Computed values

formula & case & functional & remark & E$_m$ (hop into adjacent Zr vacancy) [eV] \\
\hline
Au at an Zr site in a-Zr$_{61}$Ni$_{39}$ & mean across local environments, one per site & PBEsol on r2SCAN geometries & not checked against measurements; a learned potential made the glass; only 1 site gave a value; sites were chosen for an easy hop of the host's atom & 1.72 \\
Al on Zr's site in amorphous Ni50Zr50 & mean over sites & RPBE on r2SCAN geometries & not checked against measurements; a learned potential made the glass; only 2 sites gave a value; sites were chosen for an easy hop of the host's atom & 0.32 \\
Cu on Zr's site in amorphous ZrB2 & mean over sites & DFT (r2SCAN) & not checked against measurements; a learned potential made the glass; some hops end in hardly any well; sites were chosen for an easy hop of the host's atom & 0.63 \\
Ir on Zr's site in amorphous ZrB2 & mean over sites & PBEsol on r2SCAN geometries & not checked against measurements; a learned potential made the glass; some hops don't start from their lowest state; sites were chosen for an easy hop of the host's atom & 1.53 \\